Calculations on CsFePuSe$_{3}$ in No. 63 with r2SCAN+rVV10 yield a magnetic moment per atom of 0.00 μ_B/atom.